HSE06 gives a defect pair of nitrogen substituting for oxygen and an oxygen vacancy defect in periclase (MgO) (charge 0, spin 1/2, about C2v symmetry, nucleus: Mg with 5 O at 2.02 to 2.10 Å, 3.12 Å from the atom with the most spin, mean of 2 alike) (remark: the isotropic part lacks core polarization) an isotropic HFCC of magnesium-25 of -12.2 MHz and an axial component b of the ²⁵Mg hyperfine tensor (A∥ = A_iso + 2b) of -1.41 MHz.

vdW-DF2 predicts that AlMe2(OiPr) adsorbed on θ-TaN(0001), with a full layer of NH in the places of the next N (molecular adsorption, coverage 1.12 nm⁻²) (remark: an idealized termination) has a length of the shortest adsorbate-to-surface Al-N bond of 2.07 Å.

r²SCAN gives rutile GeO2 (P42/mnm) doped with Mo on 6.25% of the Ge sites (2.2×10²¹ cm⁻³) (periodic array of neutral dopants, at the undoped r2SCAN lattice, site symmetry mmm) (remark: not checked against measurements) an average Mo nearest-neighbor distance of 1.981 Å, a shortest Mo nearest-neighbor distance of 1.970 Å, a largest distance from Mo to a nearest neighbor of 1.986 Å, an off-centre displacement of molybdenum of 0.00 Å, a spin magnetic moment per dopant atom of 2 μB and a mean nearest-neighbour distance at the substitution site in the pristine host of 1.888 Å.

HSE06+D3(BJ)//r2SCAN+rVV10 predicts that an isolated V adatom on single-layer WSe2 (remark: the same calculation in r2SCAN+rVV10 missed its lab check on metal adatoms) has an atomic adsorption energy with respect to the isolated atom (negative means binding) of -1.372 eV.

optB86b-vdW on r2SCAN geometries predicts that titanium substituting for aluminum in Mo3Al (Pm-3n) (chemical potentials bounded by the elemental phases or spontaneous vacancy formation, competing compounds not considered) (remark: not checked against measurements) has a dissolution energy of Ti from bulk Ti (Mo-rich) of -0.14 eV and a dissolution energy of Ti from bulk Ti (Al-rich) of 0.78 eV.

r2SCAN with semicore states gives an O atom (bonded to 3 Ga at 1.85 to 2.00 Å) in amorphous mixed oxide of indium, gallium and zinc in the atomic proportions 2:3:1 (defect-free, melt-quenched sample 6) (remark: such values missed their lab check; a learned potential made the glass) a NQCC C_Q for ¹⁷O of 5.89 MHz.

HSE06 predicts that a Ge vacancy near the interface of SiO2 on Ge(001) (0.8 Å into the Ge from interface 1, at a site bonded to 2 Ge + 2 O) (remark: one site in one model; the carrier is trapped on other atoms nearby) has a net spin magnetic moment in charge state -1 of 1 μB, a shortest interatomic distance across the vacant site, O-Ge, for charge state q = -1 of 1.79 Å and a largest Hirshfeld atomic magnetic moment, on Ge, in charge state -1 of 0.45 μB.

LAK on r2SCAN geometries gives an In atom (bonded to 5 O; 2.83 Å from the defect) at interstitial H (charge +1; as a hydroxyl; nearest metals In at 2.6 Å, In at 2.6 Å, In at 2.7 Å, In at 2.7 Å and In at 2.8 Å) in amorphous mixed oxide of indium, gallium and zinc in the atomic proportions 5:1:3 (remark: such values missed their lab check, which had only other elements; a learned potential made the glass; the sign means little, as η is near 1) a QCC C_Q for In-115 of -214 MHz.

G0W0@r2SCAN + r2SCAN relaxation energies gives a gold interstitial in rhombohedral perovskite LaAlO3 (remark: a lower state may be missing; the guest may have taken a host atom's site; not converged with the cell's size; spin-orbit coupling matters here, and is left out; less sure for a partly filled d or f shell; r2SCAN misplaces the host's 4f levels; the host's gap may be too narrow; not checked against measurements) a transition level ε(+/-) measured from the VBM of 4.05 eV.

one-shot HSE06 on r2SCAN+rVV10 orbitals and geometries predicts that an unsupported (111) nanosheet comprising 6 cationic layers of orthorhombic Pca21-HfO2 (polar axis c, with 1 × (OH⁻ added on the positive face and H⁺ added on the negative face), doped with 1 Al for Hf and 1 interstitial H per 45 Å² cell, dopants in the outermost cation layer at the polarization's negative face) (remark: not checked against measurements; includes a lasting rearrangement of the host; sensitive to the arrangement of H; the k-mesh can miss a band edge) has a surface ionization energy at the positive end of the polarization of 7.28 eV, an IP (P⁻ surface) of 7.48 eV, a χ (P⁺ surface) of 1.71 eV, an E_vac − E_CBM at the negative polar face of 1.91 eV and a computed Eg (counting any surface states) of 5.57 eV.

HSE06-D3//r2SCAN+rVV10 gives Si2Cl6 on GaN(0001) where each top Ga atom carries either OH (three in four) or H2O (one in four) (coverage 0.95 per nm², reacted: split into Si2O2H2Cl4 (with H2O2 from the surface, unbound) and 2 × Cl (on Ga), 2 Si-Cl bonds opened) (remark: not checked against measurements; the slab has an unscreened polarization field; the surface is metastable, as it has a lower form; other products may be lower) an energy of reactive adsorption from the gas phase, negative for exothermic adsorption of -2.39 eV.

PW6B95-D3(BJ)//ωB97X-D3(BJ) predicts that the gas-phase protolysis MnCp2 + HCl → MnCpCl + CpH (remark: the same calculation in ωB97M-V missed its lab check on activation energies; a ground state's spin is unsure; a lower saddle may exist) has an activation enthalpy at 298 K (from separated reactants, sextet path) of 5.3 kJ/mol.

HSE06 gives N-vacancy defect near the interface between Si3N4 and GaN(1-100) (interface 2, depth 1.3 Å into a-Si3N4, 3 silicon neighbors) (remark: one site in one model; one charge is only metastable; not converged with the cell's size; this method missed its lab check; includes rebonding) a configuration coordinate displacement ΔQ for the +1/-1 transition of 5.9 amu^½ Å.

HISS predicts that an N DB with two Ga back bonds and one Al back bond near the Si3N4/Al0.25Ga0.75N interfaces on the polar faces (0.9 Å into the Al0.25Ga0.75N from interface 2, the N face, (000-1), of Al0.25Ga0.75N against Si3N4, total charge 0, reaction: N-H + H′2 → N-H′ + HH′) (remark: one path at one site in one model; not checked against measurements) has an initial state (IS) energy with the noninteracting neutral passivated defect and H2 gas molecule as the reference of 0.15 eV, an ETS − [E(neutral passivated site) + E(H2, gas)] of 2.40 eV and a final-state energy relative to the isolated neutral passivated site and gas-phase H2 of 0.15 eV.

HSE06 gives a-Ga-Zn-O (Ga:Zn = 1:5) containing an H_i defect (150-atom cell, configuration 7, Fermi energy at the conduction band edge, ½H2 reference) (remark: a learned potential made the glass; not checked against measurements) a minimum formation energy across sites in the -1 charge state, excluding non-hydride configurations at -1 of 0.30 eV.

HSE06 gives a defect pair of nitrogen substituting for oxygen and antimony substituting for tin in rutile SnO2 (charge +1, spin 1/2, about Cs symmetry, nucleus: Sn with 6 O at 2.05 to 2.09 Å, 4.71 Å from the atom with the most spin) a Voronoi atomic spin population ρ of -0.001 electrons.

r2SCAN+rVV10 predicts that a single oxygen vacancy near the interface between (100)-oriented orthorhombic Hf0.5Zr0.5O2 and the amorphous Al2O3 beneath it (5.9 Å into the orthorhombic Hf0.5Zr0.5O2 from interface 1, total charge 0, reaction: among the atoms of the O vacancy + H2, a step that breaks Zr-H and Hf-H and forms Hf-H) (remark: one path at one site in one model; the start was held apart, and is no minimum; not checked against measurements) has an IS energy referenced to the separated reactants, neutral site and gas-phase H2 of -0.46 eV.

a mean-field microkinetic model on optB88-vdW//rev-vdW-DF2 (worse than guessing on published processes) gives thermal ALD of Pt on Pt(111) from Pt(CH3)2(CO)2, then (CH3)3CNH2 (doses: 10 Pa for 2 s then 100 Pa for 10 s, with 5 s purges) (remark: this model missed its lab check; the model has no sink for the precursor's carbon, so any that stays limits growth; unlimited, CVD-like growth from an endless supply of gas, with solid C favoured) a net GPC (Pt, 200 °C) of 79 atoms/nm² and a net GPC (Pt, 300 °C) of 5900 atoms/nm².

PBEsol on rescaled r2SCAN geometries predicts that an extra O atom in amorphous TaB2 (mean over cells, without zero-point energy) (remark: not checked against measurements; a saddle's energy may be too low, if the glass itself settled; one hop may have a higher saddle; an unconverged hop may be higher; for H in metallic glasses such barriers are mostly above the measured ones; a learned potential made the glass) has an Ea per atom for permeation from triplet O2(g) of 0.58 eV.

CCSD(T) with measured sublimation enthalpies predicts that the reaction 1/2 [Al(CH3)2Cl]2(g) + 1/4 [CuCl]4(g) → Cu(s) + Al(CH3)Cl2(g) + CH3(g) has an enthalpy of reaction at 298 K of 1.52 eV.

RPBE//rev-vdW-DF2 predicts that SiCl3F* → SiCl2F* + Cl* on the Si/Ti-terminated C54-TiSi2(131) surface (lattice parameters a < b < c) (remark: the reactant is unbound in this method, so this means little) has a reaction barrier measured from the adsorbed reactant of 0.28 eV.

DD-PBE0 on HSE06 geometries predicts that a defect pair of hafnium substituting for aluminum and titanium substituting for aluminum in wurtzite AlN (P6_3mc) (charge +1, spin 1/2, about Cs symmetry, nucleus: Al with 4 N at 1.86 to 1.89 Å, 3.24 Å from the atom with the most spin, mean of 2 alike) has a ²⁷Al quadrupolar coupling constant of -3.28 MHz and a Voronoi atomic spin population ρ of 0.004 electrons.

r²SCAN predicts that an O atom (bonded to 2 Ga and 1 Zn; 2.76 Å from the defect) at an O vacancy holding one H (charge -1; as H on metal; the missing O was bonded to 1 In, 1 Ga and 1 Zn; nearest metals In at 1.6 Å, Zn at 1.9 Å, Ga at 2.1 Å, Ga at 3.1 Å and Ga at 3.3 Å) in amorphous mixed oxide of indium, gallium and zinc in the atomic proportions 1:2:1 (remark: not checked against measurements; a learned potential made the glass; it may ionize in a larger cell; metals trap two of the electrons, and in HSE06 such forms are almost never as stable as charge +1; includes a lasting rearrangement of the glass; without the cell's charged background, about 0.2 eV higher per unit of positive charge; with the core hole its sign may differ) has an initial-state O 1s core-level shift (CLS) from the mean O binding energy in the defect-free film of 0.24 eV and an initial-state O 1s core-level shift (CLS) from the same atom's binding energy in the pristine structure of 0.08 eV.

r2SCAN+rVV10 predicts that H2O2/In0.5Ga0.5As(110), clean surface (molecular adsorption, coverage 0.69 nm⁻²) (remark: the alloy is an ordered stand-in; at best metastable, as a reacted form is lower in r2SCAN+rVV10) has a deformation energy of the substrate of 0.13 eV, an E_def(adsorbate) of 0.14 eV, an E_int between the deformed adsorbate and surface of -1.18 eV, a nonlocal vdW term of the adsorption energy of -0.16 eV, a ΔZPE_ads of 0.04 eV and a maximum adsorbate vibrational wavenumber (harmonic approximation) of 3346 1/cm.

RPBE on r2SCAN geometries gives the recoil ejection of O from the surface of bare monoclinic WO3(001) (kick along the outward normal to the O atom, which has 1 O-W bond to the surface and is outermost, 1.08 nm² cell at 0 K) (remark: not checked against measurements) an unrelaxed binding energy of O (cost of removal as a neutral atom, all atoms fixed) of 7.54 eV.

r2SCAN+rVV10 gives Sc- and Cl-doped o-Hf0.5Zr0.5O2 (Pca2₁), Sc on 6.25% of cation sites and Cl on 3.12% of anion sites (at zero stress, single quasirandom Hf15Zr15Sc2O62Cl2 supercell without domain walls, tensor axes: 1 long axis, 3 along P (P = 0 in fluorite)) (remark: not checked against measurements) an elastic stiffness coefficient c44 (Voigt notation) of 86 GPa, an elastic stiffness coefficient c55 (Voigt notation) of 88 GPa and an elastic stiffness coefficient c66 (Voigt notation) of 124 GPa.

r2SCAN+rVV10//rev-vdW-DF2 gives SiH2Cl2* dissociation into SiHCl2* and H* on the Si-terminated (112) surface of tetragonal WSi2 with 18.5 preadsorbed W atoms per nm² (supercell area of 1.24 nm²) (remark: the same calculation in rev-vdW-DF2 missed its lab check on clean surfaces' barriers; the surface itself rearranges; an adsorbed state may be short-lived; it may split as it lands; the layer is metastable; only an estimate, as no saddle converged; a reactant or product has no intact minimum; further bonds break past the saddle) a reaction barrier measured from the adsorbed reactant of 0.01 eV.

r2SCAN + transition-state theory predicts that interstitial H in amorphous In-Si oxide (In:Si = 5:1) (155-atom sample no. 2) (remark: a learned potential made the glass; the activation energy is too high, to judge by measurements on In-Ga-Zn oxides) has a log10 of the defect diffusion coefficient in cm²/s for charge state +1 at 100 °C of -17.1, a log10 of the defect diffusion coefficient in cm²/s for charge state +1 at 200 °C of -13.9, a log10 of the defect diffusion coefficient in cm²/s for charge state +1 at 300 °C of -11.9 and a log10 of the defect diffusion coefficient in cm²/s for charge state +1 at 400 °C of -10.6.

r2SCAN+rVV10 predicts that the reaction Si-CH3 + H2S → Si-SH + CH4 of one molecule with one Si-CH3 bond in methylated silica glass (SiCOH) with three Si atoms per methyl group (simulation cell Si30C10O55H30) (in the product state for a single 1.84 Å bond selected for its low transition-state energy, attacked Si coordinated by 3 O and 1 C, leaving C by 3 H and 1 Si at 111°, 111° and 111° to that bond) (remark: the glass is a bond-switching model) has a Bader effective charge of the Si being attacked of 3.14 e and a Bader charge q of the S from the incoming molecule of -0.68 e.

ωB97M-V/SMD//B3LYP-D4 gives NH4⁺-assisted Si–N cleavage by aqueous HF2⁻ in the Si(CH3)(NH2)2-NHSiH3 model of SiCN (explicit solvation by 3 extra waters, 1 molar etchant in preassociated form, associative channel) (remark: this method missed its lab check) a relative electronic energy of the pre-reactive complex (separated reactants set to zero) of -65.2 kJ mol⁻¹, an electronic energy change from the separated reactants to the first transition state (forming the Si-F bond) of -57.1 kJ mol⁻¹, an electronic energy of INT1 (adduct) relative to the isolated reactants of -107.3 kJ mol⁻¹, an electronic energy of the hydrogen-transfer transition state (TS2) referenced to the infinitely separated reactants of -80.7 kJ mol⁻¹, an electronic energy of the second reaction intermediate (adduct) measured from the reactants at infinite separation of -94.6 kJ mol⁻¹ and a relative electronic energy of TS3 (Si–F bond forming, separated reactants = 0) of -71.1 kJ mol⁻¹.

harmonic transition-state theory on RPBE//rev-vdW-DF2 gives N2H4(ads) → NH2NH(ads) + H(ads) on Me-amd-precovered (2.5 nm⁻²) Rh(111) (1.57 nm² cell, Me-amd: N,N'-dimethylacetamidinate) (remark: any barrier to entering the layer is left out) a log10 of the reactive uptake coefficient at 300 °C, excluding site blocking by the layer of -10.3.

optB86b-vdW on r2SCAN geometries gives gallium substituting for zirconium in ZrB2 (P6/mmm) (chemical potentials bounded by the elemental phases or spontaneous vacancy formation, competing compounds not considered) (remark: not checked against measurements; may not be converged with the cell's size) a dissolution energy of Ga from bulk Ga (Zr-rich) of 5.15 eV and a dissolution energy of Ga from bulk Ga (B-rich) of 1.99 eV.